First-principles data

| Formula | Space group | System | Theory | Remark | Result |
|---|---|---|---|---|---|
| trigonal ZnSnS2Cl2 (0001) surface | P-3m1 | - | r2SCAN+rVV10 | - | VBM depth below vacuum (semi-local functional) 6.98 eV; electron affinity (semilocal DFT) 5.05 eV |
| trigonal GaRh12Sb11Se12 (10-11) surface | P3 | - | DFT-r2SCAN | - | adsorption energy of intact H2 (r²SCAN) -0.75 eV |
| monoclinic sodium hexafluoroscandate (100) surface | - | - | r2SCAN+rVV10 | - | surface energy σ 0.62 J m⁻² |
| cubic BiB3S6 | Pa-3 | - | r2SCAN+rVV10 | - | atomic volume 17.4 Å³/atom |
| Li7AgCo8C32O32 | R3m | - | DFT-HSE06 | - | calculated E_g (with SOC) 4.62 eV |
| tetragonal Nb2VO3 | P4/mmm | - | PBEsol, with faces that a learned potential relaxed and DFT didn't | - | energy of formation of a 5 nm nanocrystal based on surface slabs optimised with an ML potential instead of DFT -1.877 eV per atom |
| monoclinic Ba15Sc16Ir4O45 | C2/m | - | the study of doping limits (r2SCAN, against HSE06's band edges) | - | p-type Fermi level limit above E_v -0.44 eV; CBM energy minus n-type Fermi-level pinning energy 1.86 eV |
| hexagonal Hf3GaC2 | P63/mmc | - | DFT-r2SCAN | - | K_0 168 GPa |
| orthorhombic MnSc3Zr4N8 | C222 | point defect H_i | DFT-r2SCAN | - | binding energy for single-H insertion -1.50 eV; ΔV_rel(H_i) 3.4 Å³; M_tot(host cell + one H atom) − M_tot(host cell) 0.12 Bohr magnetons |
| Cr7IrTa8O32 | P1 | - | r2SCAN+U | the magnetic order is undecided | site magnetic moment (max.) 2.44 Bohr magnetons; volume magnetization μ_0M 0.07 T; min(E_non-FM) − E_FM -1 meV per magnetic atom |
| rhombohedral Zn6SbBrO12 | R-3 | - | DFT-HSE06 | - | calculated minimum vertical gap between the valence and conduction bands 2.21 eV; calculated E_g (with SOC) 2.03 eV |
| tetragonal Zn16PbGe8Si7As32 | P-4 | - | r2SCANh | - | E_f -0.26 eV per atom |